Computed values

Crystal  Space group  Functional  Gain of a non-collinear order over the lowest collinear one [meV per magnetic atom]  Gain of a non-collinear order with the crystal held [meV per magnetic atom]  Gain of a non-coplanar order over the lowest flat or collinear one [meV per magnetic atom]  Gain of the lowest order found, collinear or not, over the try's own [meV per magnetic atom]  Net moment per magnetic atom with spins free to turn [μB]  Magnetisation with spins free to turn [T]
Mn3B4  Immm  DFT (r2SCAN)  0.0  0.0  0.0  0.0  2.35  1.44